Calculated properties

Task: estimate the PBEsol result for Ga4Al2N3P3 (P3m1) (at 9 GPa).
Answer: volume 14.3 Å3/atom

Q: What does vdW-DF give for CuBiNH (R3m)?
A: The formation energy from the elements is 0.68 eV atom⁻¹.